Computed values

Calculations on rutile RuO2 with LDA yield an average DOS within approximately ±0.4 eV of the Fermi level of 0.630 states/eV per atom.
With rVV10, we obtain for the point defect P_Se (next to 3 W) in Nb1 Se4 W1 [P-6m2] (6.25% P-doped) an average DOS within approximately ±0.4 eV of the Fermi level of 0.513 states/eV per atom.
Calculations on the neutral point defect V_Zn in Cu2 Pb1 S4 Zn1 [I-4] (32-atom simulation cell) with LDA yield an average DOS within approximately ±0.4 eV of the Fermi level of 0.387 states/eV per atom.
Calculations on the neutral point defect V_B (site 2 of 2) in B4 Sc1 Ta1 [Pmmm] (24-atom simulation cell) with optB88-vdW yield an average DOS within approximately ±0.4 eV of the Fermi level of 0.212 states/eV per atom.
Calculations on the neutral point defect Ga_Sb (site 2 of 2) in Ga4 In2 P3 Sb3 [Pmm2] (24-atom simulation cell) with GGA-PBE yield an average DOS within approximately ±0.4 eV of the Fermi level of 0.173 states/eV per atom.
With GGA-PBE, we obtain for the point defect Hf_Zr in ordered Zr0.5Ti0.5N [R-3m] (25% Hf-doped) an average DOS within approximately ±0.4 eV of the Fermi level of 0.378 states/eV per atom.
Calculations on S3 Se1 V1 W1 [P3m1] with GGA-PBE yield an average DOS within approximately ±0.4 eV of the Fermi level of 0.256 states/eV per atom, a spin polarization ratio near the Fermi energy of -16.31 % and a maximum local spin moment of 0.938 μ_B.
With AM05, we obtain for a neutral Ta-on-Nb antisite in TaNbN2 [Pmm2] (32-atom cell) an average DOS within approximately ±0.4 eV of the Fermi level of 0.087 states/eV per atom.